DFT results

| compound | case | method | remark | result |
|---|---|---|---|---|
| Sn-doped Σ9 (221)[1-10] symmetric tilt grain boundary of fcc Rh | solute concentration at the boundary of 1 atom/0.87 nm² | r2SCAN | not checked against measurements; the host has moments that may be an artifact | free surface segregation energy E_seg (bulk Rh substitutional reference, as-cleaved solute site, exothermic negative) -1.20 eV |
| interfacial W in the Rh(111)/two-layer graphene coincidence supercell | a single solute atom per 0.81 nm², 13:16 in-plane cell ratio, misoriented by 13.9°, graphene strained -1.6%/-1.6% | r²SCAN+rVV10 | not checked against measurements; an idealized interface, with no sites tried inside the graphene; the host has moments that may be an artifact | surface segregation energy, substitutional solute in bulk Rh to the Rh fracture surface, negative if bound -0.39 eV |